[r2SCAN meta-GGA] Ti2Os4AlSb (space group P4/mmm): volume = 14.8 Å³/atom
[r2SCAN meta-GGA] TaNi13Pd2Al4 (space group P4/mmm) (remark: the magnetic order is undecided): largest atomic moment = 0.47 μB, magnetisation = 0.13 T, size of the spin polarisation at Fermi level = 71 %, lead of parallel spins over the best other order = 0.0 meV per magnetic atom
[r2SCAN meta-GGA] LaSb3S6 (space group P2_1/c): density = 4.50 g/cm³, energy above competing phases = 14 meV/atom, cohesive energy = 3.76 eV/atom
[the study of adsorption in HSE06+D4 (starting from r²SCAN+rVV10's structures)] CoSbS (space group Pca21), (010) surface, slab: large: adsorption energy of CO by HSE06+D4 = -1.70 eV
[r²SCAN+U] MgCo2Al6O12 (space group I41/amd): density = 4.13 g/cm³, energy above competing phases = 0 meV/atom
[r2SCAN meta-GGA] yttrium platinum borocarbide (space group I4/mmm): density = 11.04 g/cm³, energy above competing phases = 63 meV/atom, cohesive energy = 6.59 eV/atom, states at Fermi level = 0.37 per eV per atom
[r²SCAN+rVV10] Pr3Tb3Al2Br6 (space group Fmmm): density = 5.71 g/cm³, energy above competing phases = 29 meV/atom, states at Fermi level = 0.14 per eV per atom
[r²SCAN+U] RaCu2O4 (space group P4/mnc): magnetic moment = 0.00 μB/atom
[r2SCAN meta-GGA] weberite-type Ag2ZnAlF7: density = 5.28 g/cm³, energy above competing phases = 1 meV/atom, cohesive energy = 4.08 eV/atom
[r2SCAN meta-GGA] TaRuTe4 (space group C2/m): formation energy = -0.39 eV/atom
[r²SCAN with the RPA's correction] MgBe2N2 (space group P-3m1), neutral N vacancy: energy of a vacancy of N with the RPA's correction = 6.74 eV
[HSE06 hybrid DFT] Li2Ni3O6 (space group C2/m): calculated band gap = 1.84 eV